Q: What does r2SCAN give for B2Nb2Ru5Zn (P4/mbm, #127)?
A: The reflectance at a wavelength of 450 nm is 55 %, the reflectance at a wavelength of 550 nm is 55 %, the reflectance at a wavelength of 633 nm is 56 % and the reflectance at a wavelength of 650 nm is 57 %.

Task: estimate the r2SCAN result for AlIn6Mg5 (Immm, #71).
Answer: reflectance at a wavelength of 450 nm 87 %, reflectance at a wavelength of 550 nm 86 %, reflectance at a wavelength of 633 nm 85 % and reflectance at a wavelength of 650 nm 85 %